[r²SCAN] gallium arsenide in F-43m, under a constant hydrostatic pressure of 4 GPa, in tension along [111], other stresses relaxed, stress and strain counted from the hydrostatic state: transverse strain perpendicular to the loading direction and to [1-10] at 15% tensile strain = -2.0 %, transverse strain perpendicular to the loading direction and to [1-10] at 17.5% tensile strain = -2.0 %, transverse strain perpendicular to the loading direction and to [1-10] at 20% tensile strain = -2.0 %, transverse strain perpendicular to the loading direction and to [1-10] at 22.5% tensile strain = -1.9 %